{"formula": "NbAu2", "sg": "P6/mmm", "case": "(11-20) surface, 11.6 Å film", "xc": "PBEsol", "surface energy per unit area [J m-2]": 2.06}
{"formula": "Sc2AsSb", "sg": "R-3m", "case": "(11-20) surface, 3.9 Å film", "xc": "PET-OMat-S (machine-learned potential)", "surface energy per unit area [J m-2]": 0.91}
{"formula": "InGaS2 (0 1 0)", "sg": "No. 11", "case": "film 11.0 angstroms in thickness", "xc": "r2SCAN", "surface energy per unit area [J m-2]": 0.28}
{"formula": "TbHO2 (0 1 0)", "sg": "No. 11", "case": "film 3.6 angstroms in thickness", "xc": "GAM", "remark": "doubtful: it includes the strain energy of another functional's geometry", "surface energy per unit area [J m-2]": 0.55}
{"formula": "LaZnSi (11-20)", "sg": "No. 187", "case": "film 10.4 angstroms in thickness", "xc": "PBEsol", "surface energy per unit area [J m-2]": 1.41}
{"formula": "MgAg2Cu (1 1 0)", "sg": "No. 225", "case": "film 8.9 angstroms in thickness", "xc": "rev-vdW-DF2", "remark": "doubtful: it includes the strain energy of another functional's geometry", "surface energy per unit area [J m-2]": 1.09}
{"formula": "calcium nitride hydride (11-20)", "sg": "No. 166", "case": "film 14.1 angstroms in thickness", "xc": "r2SCAN", "surface energy per unit area [J m-2]": 1.27}
{"formula": "HgSbTeI (0 1 0)", "sg": "No. 8", "case": "film 8.5 angstroms in thickness", "xc": "LDA", "remark": "doubtful: it includes the strain energy of another functional's geometry", "surface energy per unit area [J m-2]": 0.39}
{"formula": "SrAu4CuGa2 (10-10)", "sg": "No. 166", "case": "film 6.3 angstroms in thickness", "xc": "HSE06", "remark": "doubtful: it includes the strain energy of another functional's geometry", "surface energy per unit area [J m-2]": 0.86}
{"formula": "Ti3Ru2Sn3 (10-10)", "sg": "No. 189", "case": "film 12.6 angstroms in thickness", "xc": "PBEsol", "surface energy per unit area [J m-2]": 1.84}
{"formula": "BaDy2NiO5 (1 0 0)", "sg": "No. 71", "case": "film 5.6 angstroms in thickness", "xc": "MACE-MPA-0 (machine-learned potential)", "surface energy per unit area [J m-2]": 1.39}
{"formula": "Sr4ZnIn3 (1 1 0)", "sg": "No. 123", "case": "film 13.9 angstroms in thickness", "xc": "r2SCAN", "surface energy per unit area [J m-2]": 0.56}
{"formula": "SrLaIn", "sg": "P63/mmc", "case": "(10-10) surface, 9.7 Å film", "xc": "r2SCAN", "surface energy per unit area [J m-2]": 1.03}
{"formula": "Mg4GaSn (1 0 1)", "sg": "No. 123", "case": "film 7.6 angstroms in thickness", "xc": "PBEsol", "surface energy per unit area [J m-2]": 0.61}
{"formula": "MnNiCu2 (1 0 0)", "sg": "No. 119", "case": "film 5.4 angstroms in thickness", "xc": "PET-OMat-S (machine-learned potential)", "surface energy per unit area [J m-2]": 1.86}
{"formula": "Sr4Ag", "sg": "I4/m", "case": "(001) surface, 6.0 Å film", "xc": "rev-vdW-DF2", "remark": "doubtful: it includes the strain energy of another functional's geometry", "surface energy per unit area [J m-2]": 0.52}
{"formula": "WIr2In (1 1 0)", "sg": "No. 123", "case": "film 4.0 angstroms in thickness", "xc": "r2SCAN", "surface energy per unit area [J m-2]": 2.36}
{"formula": "Ni5Ge (0 1 0)", "sg": "No. 65", "case": "film 20.7 angstroms in thickness", "xc": "r2SCAN", "remark": "doubtful: it includes the strain energy of another functional's geometry", "surface energy per unit area [J m-2]": 2.59}
{"formula": "SrCuBiS3 (0 1 0)", "sg": "No. 11", "case": "film 7.9 angstroms in thickness", "xc": "HSE06", "remark": "doubtful: it includes the strain energy of another functional's geometry", "surface energy per unit area [J m-2]": 0.51}
{"formula": "La2Ni2In (1 0 0)", "sg": "No. 127", "case": "film 11.3 angstroms in thickness", "xc": "PET-MAD-S 1.6 (machine-learned potential)", "surface energy per unit area [J m-2]": 1.03}
{"formula": "CaCuIn (10-10)", "sg": "No. 189", "case": "film 12.7 angstroms in thickness", "xc": "PBEsol", "surface energy per unit area [J m-2]": 0.98}
{"formula": "Y3Au4Ga2 (0 1 0)", "sg": "No. 12", "case": "film 9.0 angstroms in thickness", "xc": "HSE12s", "remark": "doubtful: it includes the strain energy of another functional's geometry", "surface energy per unit area [J m-2]": 1.38}
{"formula": "MgLu2TiO6 (0 1 0)", "sg": "No. 14", "case": "film 8.3 angstroms in thickness", "xc": "SevenNet-l3i5 (machine-learned potential)", "surface energy per unit area [J m-2]": 1.26}
{"formula": "Se", "sg": "Pm-3m", "case": "(111) surface, 12.9 Å film", "xc": "r2SCAN+D3(BJ)-ATM", "surface energy per unit area [J m-2]": 0.46, "measured": "Se (P3121): mean surface energy 0.291 J/m² (sessile drop)"}